α-cristobalite SiO2(101) with 4.9 single silanols per nm², N atom (in C6H19N3Sb; bonded to 2 C and Sb; accepting an H bond from O) of reacted Sb(NMe2)3 (turned into C6H19N3Sb (with H from the slab, on O)), coverage 0.61 per nm²; PBEsol ΔSCF on r2SCAN+rVV10 geometries (remark: not checked against measurements; other products may be lower; less sure, as electrons probably drifted into a level that the hole pulls down); core-level N 1s binding-energy shift (relative to N bonded to 2 C and Sb in gaseous Sb(NMe2)3) 0.75 eV